With HSE06, we obtain for interstitial H near the interface of ZrO2/SiO2 on Si(001) (0.7 Å into the amorphous SiO2 from interface 2, the first interface of SiO2 with ZrO2, bonded to 1 O at charge +1, bonded to 2 Zr at charge -1) (remark: one site in one model; its depth differs with its charge; this method missed its lab check) a +1/-1 CTL with respect to the VBM of Si of 0.59 eV, a separation of the Si conduction-band bottom from the +1/-1 charge-state transition level, E_CBM − ε of 0.54 eV, a thermodynamic charge-state transition energy (+1/-1) measured from the valence band top of amorphous SiO2 of 4.11 eV, a (+1/-1) charge transition level below the CBM of amorphous SiO2 of 3.36 eV, a thermodynamic charge-state transition energy (+1/-1) measured from the valence band top of amorphous ZrO2 of 3.68 eV and a (+1/-1) charge transition level below the CBM of amorphous ZrO2 of 1.38 eV.

Calculations on substitutional H at a lattice site 4.5 Å below the stepped Rh(211) surface (H at the side of the vacancy, vacancy formation included) with rev-vdW-DF2 yield a height of H relative to the top atomic plane of the clean surface of -5.13 angstrom, a H offset from the lattice site of 1.21 angstrom, a shortest H–Rh distance of 1.81 angstrom, a H Bader charge of -0.06 e and a maximum atomic displacement d_max in the host of 0.08 angstrom.

With binary-encounter-Bethe (BEB) theory on G0W0 levels//ωB97X-D3(BJ), we obtain for gaseous Au(PF3) (name: (trifluorophosphine)gold) (remark: not checked against measurements) a rate coefficient for ionization by electron impact (Maxwell–Boltzmann distribution, k_BT_e = 2 eV) of 6.2e-16 m³/s, a rate coefficient for ionization by electron impact (Maxwell–Boltzmann distribution, k_BT_e = 3 eV) of 3.5e-15 m³/s, a rate coefficient for ionization by electron impact (Maxwell–Boltzmann distribution, k_BT_e = 5 eV) of 1.8e-14 m³/s and a rate coefficient for ionization by electron impact (Maxwell–Boltzmann distribution, k_BT_e = 10 eV) of 8.5e-14 m³/s.

Calculations on polar o-Hf0.5Zr0.5O2 with 3.12% of the cations replaced by Sr and 1.56% of the O sites left vacant as compensation (polar-phase (001) in-plane lattice, ε∥ = +2%, this phase in its lowest-energy epitaxial orientation, single quasirandom Zr16Hf15SrO63 supercell) with r²SCAN+rVV10 (remark: not checked against measurements) yield a pseudocubic lattice parameter, shortest axis of 4.991 angstrom, an intermediate edge length of the pseudocubic cell of 5.147 angstrom and a long-axis lattice parameter of the pseudocubic cell of 5.367 angstrom.

With r²SCAN+rVV10, we obtain for antipolar o-Hf0.75Zr0.25O2 (Pbca) with 6.25% Ga cation substitution compensated by 1.56% vacancies on the O sublattice (zero pressure, one Hf23Zr7Ga2O63 SQS) an effective CN of Ga of 5.0, a mean interatomic distance from Ga to its bonded neighbors of 1.986 angstrom, an effective CN of Hf of 6.8, a mean interatomic distance from Hf to its bonded neighbors of 2.132 angstrom, an effective CN of Zr of 6.5 and a mean interatomic distance from Zr to its bonded neighbors of 2.134 angstrom.

Calculations on an ordered monolayer of the carboxylic acid C8H8O2 (R-COOH → RCOO* + ½ H2, R = benzyl) on pristine (110) facet of Mo (3.58 × 10¹⁴ molecules/cm², 1 per cell) with BEEF-vdW on rev-vdW-DF2 geometries (remark: not checked against measurements) yield a bare-substrate work function of 4.79 eV.

Calculations on gaseous MnCp(CO)(OH2) (name: aqua(carbonyl)(cyclopentadienyl)manganese) with binary-encounter-Bethe (BEB) theory on Hartree-Fock orbitals with an ωB97M-V threshold (remark: not checked against measurements; a ground state's spin is unsure) yield a total electron-impact ionization cross section at 50 eV of 17.5 Å², a total electron-impact ionization cross section at 70 eV of 18.9 Å², a total electron-impact ionization cross section at 100 eV of 18.8 Å², a total electron-impact ionization cross section at 200 eV of 15.5 Å², a total electron-impact ionization cross section at 500 eV of 9.45 Å² and a total electron-impact ionization cross section at 1000 eV of 5.83 Å².

With DD-r²SCAN, we obtain for Fe at an interstitial site in monoclinic HfO2 (P2_1/c, monoclinic) (total spin moment of 2 μB in the 0 charge state and 1 μB in the -1 charge state) (remark: a lower electronic state was found; such values missed their lab check) an E(q = 0, Req of q = -1) − E(q = 0, Req of q = 0) of 0.85 eV, a mean number of phonons emitted (Huang–Rhys factor) on relaxing in charge state 0 from the charge -1 geometry of 32, an effective phonon energy ħΩ in charge state 0, along the 0/-1 configuration coordinate of 20 meV, an E(q = -1, Req of q = 0) − E(q = -1, Req of q = -1) of 1.10 eV, a mean number of phonons emitted (Huang–Rhys factor) on relaxing in charge state -1 from the charge 0 geometry of 36 and an effective phonon energy ħΩ in charge state -1, along the 0/-1 configuration coordinate of 25 meV.

Calculations on an O vacancy with one H inside, in amorphous InGeO (cation ratio In:Ge = 5:1) (mean over sites, Fermi level at the conduction band minimum, against ½O2 and ½H2) with DD-PBE0 (remark: a learned potential made the glass; not checked against measurements) yield an E_f (q = +1) of 3.08 eV.

With r²SCAN + harmonic transition-state theory, we obtain for F diffusing interstitially in Co1 Si2 (Fm-3m, cubic) (p(HF) = p(H2) = 1 bar, assuming a dilute solution and no compound formation) (remark: not checked against measurements; reaching this path from the most stable site may cost more) a log10 permeability in atoms/(m·s) at 100 °C of -31.6, a log10 permeability in atoms/(m·s) at 400 °C of -9.4 and a log10 permeability in atoms/(m·s) at 800 °C of 1.0.

With rev-vdW-DF2, we obtain for the band of the Si-O stretch of OH bonded to Hf and Si (mixed with the motion of the slab's own bonds; one mode per cell) at the reacting site after the step B-O-H* + Hf(NMe2)4 → B-O-Hf(NMe2)3* + HNMe2 (earlier: BCl3 binds at O-H and loses Cl as HCl, then H2O replaces the grafted group's Cl with OH, releasing HCl (twice)) on hydroxylated α-cristobalite SiO2(101) (single silanols, 4.9 OH/nm²) (1.6 nm² supercell) (remark: not checked against measurements; the product may have lower forms) an absolute IR intensity A per cell (E-field perpendicular to the surface) of 140 km/mol.

With PBEsol ΔSCF on r²SCAN geometries, we obtain for Al on Si's site next to interstitial H in ZrSiO4 (I41/amd) (charge 0, atom: O with 1 Al at 1.71 Å and 2 Zr at 2.04 to 2.21 Å, 1.7 Å from the defect) (remark: such values missed their lab check) a ΔBE(O 1s) vs. defect-free bulk of -0.75 eV.

With transition-state theory on ωB97M-V//r²SCAN+rVV10, we obtain for the reaction O-H* + Ta(NMe2)5 → O-Ta(NMe2)4* + HNMe2 (first ligand exchange) on hydroxylated β-Ga2O3(010) with 5.8 terminal and 5.8 bridging OH/nm² (surface cell area 1.37 nm²) (remark: r2SCAN+rVV10 missed its lab check on barriers) a lg(k/s⁻¹), adsorbed state → TS, at 100 °C of 6.6, a lg(k/s⁻¹), adsorbed state → TS, at 200 °C of 7.7, a lg(k/s⁻¹), adsorbed state → TS, at 300 °C of 8.5 and a lg(k/s⁻¹), adsorbed state → TS, at 400 °C of 9.0.

With rev-vdW-DF2, we obtain for CH3OH* → CH2OH* + H* on Ru(0001) with 3.1 Me-amd per nm² (1.59 nm² cell, Me-amd: N,N'-dimethylacetamidinate) a length of the breaking C-H bond in the transition state of 1.44 angstrom, a ν_imag of the transition state (magnitude, slab frozen) of 803 1/cm, a net charge on the adsorbate at the saddle point (Bader partitioning) of -0.14 e and a ZPE difference between transition state and initial state of -0.12 eV.

With HSE06, we obtain for a Nb-for-Al substitution in alpha-Al2O3 (charge 0, spin 1, about C3 symmetry, nucleus: O with 3 Al at 1.82 to 1.97 Å and 1 Nb at 2.04 Å, 2.04 Å from the atom with the most spin, mean of 3 alike) a ¹⁷O HFC principal value Aii (lowest in magnitude) of 1.22 MHz, a ¹⁷O A-tensor eigenvalue of intermediate magnitude of -2.42 MHz, a ¹⁷O principal hyperfine coupling constant (largest in magnitude) of 5.68 MHz and a core-polarization contribution to the ¹⁷O isotropic hyperfine coupling constant of 2.09 MHz.

With LAK on r²SCAN geometries, we obtain for the 102 O atoms in non-crystalline In-Zn oxide of metal composition In:Zn = 5:1 (non-defective cell, melt-quench realization 7) (remark: such values missed their lab check; a learned potential made the glass) an average absolute nuclear quadrupole coupling constant C_Q of ¹⁷O across all sites of 2.74 MHz, an average magnitude of C_Q(¹⁷O) for the 30 O atoms bonded to 3 metals of 3.97 MHz and an average magnitude of C_Q(¹⁷O) for the 72 O atoms bonded to 4 metals of 2.22 MHz.